Computed values

Crystal  System  Method  Remark  Differential reaction energy per molecule between coverages of 0 and 0.8 nm⁻² [eV]  Differential reaction energy per molecule between coverages of 0.8 and 1.7 nm⁻² [eV]
amorphous HfO₂ surface with an OH density of 6.7 nm⁻²  inhibitor layer of 1,3-dimethylimidazol-2-ylidene (bound by IMe + H* → C5H9N2*), 1.19 nm² of surface per supercell  r2SCAN+rVV10  this method missed its lab check on layers' densities and losses; one more molecule would fit; one patch of a glass that a learned potential made  -1.89  -1.12